First-principles data

The reaction O-Y(C5H5)2* + H2O → O-Y(C5H5)(OH)* + CpH (co-reactant's ligand exchange; following O-H* + YCp3 → O-Y(C5H5)2* + CpH; the grafted Y is bonded to one O and one OH of the surface) on (101)-oriented alpha-cristobalite SiO2 with a silanol number of 4.9 OH/nm2 (all single silanols) (cell area 1.63 nm²) was studied in r2SCAN+rVV10, where its calculated gap of the thin slab with its surface states (before the step) equals 4.03 eV and its calculated gap of the thin slab with its surface states (at the transition state) equals 3.63 eV.